Computed values

HISS predicts that a defect pair of a Zr-on-Ga substitution and a vacant Ga site in beta-Ga2O3 in #12 (4-fold O-coordinated Ga site (mean distance 1.84 Å) and 4-fold O-coordinated Ga site (mean distance 1.84 Å), total magnetic moment 2 μB for q = +2 and 1 μB for q = +1) (remark: the same atoms are lower as another defect; one charge is never the lowest (negative U); the pair isn't bound at some charges; one vibration describes it poorly; such values missed their lab check) has a Huang–Rhys factor for lattice relaxation after the charge-state change +1 → +2, evaluated in charge state +2 of 75, an effective phonon energy at charge +2, +2/+1 configuration coordinate of 20 meV, a Huang–Rhys factor for lattice relaxation after the charge-state change +2 → +1, evaluated in charge state +1 of 82, an effective phonon energy at charge +1, +2/+1 configuration coordinate of 31 meV and an emission bandwidth at 0 K for electron capture by a center of charge +2 of 0.53 eV.
r²SCAN gives Te on As's site next to a vacancy of As in zinc-blende GaAs in F-43m (net spin 0 μB at charge +2 and 1 μB at charge +1) (remark: one charge is never the lowest (negative U); one vibration describes it poorly; such values missed their lab check) a Huang–Rhys factor for lattice relaxation after the charge-state change +1 → +2, evaluated in charge state +2 of 36, an effective phonon energy at charge +2, +2/+1 configuration coordinate of 11 meV, a Huang–Rhys factor for lattice relaxation after the charge-state change +2 → +1, evaluated in charge state +1 of 41 and an effective phonon energy at charge +1, +2/+1 configuration coordinate of 11 meV.
HSE06 predicts that a Sb-on-Y substitution in cubic Y2O3 in #206 (Y site, CN = 6 (O), d_avg = 2.28 Å, M = 0 μB (q = 0), 1 μB (q = -1), metastable at q = 0) (remark: one charge is never the lowest (negative U); one vibration describes it poorly; from an extrapolated curve; such values missed their lab check) has a Huang–Rhys factor for lattice relaxation after the charge-state change 0 → -1, evaluated in charge state -1 of 90.
HISS predicts that N on O's site in MgO in Fm-3m (net spin 0 μB at charge +3 and 1 μB at charge +2) (remark: it has rearranged away from the named sites; a lower electronic state was found; one charge is never the lowest (negative U); one vibration describes it poorly; such values missed their lab check) has a Huang–Rhys factor for lattice relaxation after the charge-state change +2 → +3, evaluated in charge state +3 of 32, an effective phonon energy at charge +3, +3/+2 configuration coordinate of 79 meV, a Huang–Rhys factor for lattice relaxation after the charge-state change +3 → +2, evaluated in charge state +2 of 110 and an effective phonon energy at charge +2, +3/+2 configuration coordinate of 43 meV.
DD-r²SCAN gives interstitial H in 2H-MoS2 in P63/mmc (net spin 0 μB at charge +1 and 1 μB at charge 0) (remark: one vibration describes it poorly; from an extrapolated curve; such values missed their lab check) a Huang–Rhys factor for lattice relaxation after the charge-state change +1 → 0, evaluated in charge state 0 of 7.5.
r²SCAN predicts that a defect pair of an Al-on-Si substitution and a H interstitial defect in β-Si3N4 (spin-polarized, total moment 0 μB at charge state 0 and 1 μB at charge state -1, not the lowest-energy structure but a metastable one at charge state 0) (remark: a lower electronic state was found; one charge is never the lowest (negative U); one vibration describes it poorly; from an extrapolated curve; such values missed their lab check) has a Huang–Rhys factor for lattice relaxation after the charge-state change 0 → -1, evaluated in charge state -1 of 39.
r²SCAN gives a Mg-on-Zr substitution in monoclinic ZrO2 in #14 (total magnetic moment 0 μB for q = 0 and 1 μB for q = -1) (remark: one charge is never the lowest (negative U); one vibration describes it poorly; from an extrapolated curve; such values missed their lab check) a Huang–Rhys factor for lattice relaxation after the charge-state change -1 → 0, evaluated in charge state 0 of 23 and a Huang–Rhys factor for lattice relaxation after the charge-state change 0 → -1, evaluated in charge state -1 of 110.
HISS gives a defect pair of a F-on-O substitution and a H interstitial defect in hafnium zirconium oxide HfZrO4 in #7 (1Hf+2Zr-coordinated O site (mean 2.11 Å), net spin polarization 1 μB in the -1 charge state and 0 μB in the -2 charge state) (remark: one charge is never the lowest (negative U); one vibration describes it poorly; such values missed their lab check) a Huang–Rhys factor for lattice relaxation after the charge-state change -2 → -1, evaluated in charge state -1 of 44, an effective phonon energy at charge -1, -1/-2 configuration coordinate of 30 meV and an effective phonon energy at charge -2, -1/-2 configuration coordinate of 29 meV.